First-principles data

| crystal | space group | system | method | volume per atom [Å³ per atom] |
|---|---|---|---|---|
| Ba4As2S | Fd-3m, cubic | - | r2SCAN | 44.2 |
| PtAgB2F8 | P-3m1, trigonal | - | r2SCAN | 14.2 |
| Ni3AgCuIn3 | Pmm2 | - | PBEsol | 15.4 |
| Pb2CdSn3S6 | C2/m | - | PBEsol | 24.0 |
| Pb3S2Te | P-3m1 | - | optB88-vdW | 30.1 |
| SrAg3Al2 | P6/mmm | +1.5% uniaxial strain along [0001] | HSE06 | 21.2 |
| HfTaSnSe6 | Cm | at 4.5 GPa | rev-vdW-DF2 | 22.3 |
| CaCuO2 | Cmmm, orthorhombic | ε_[001] = +0.5%, uniaxial | PBEsol | 11.6 |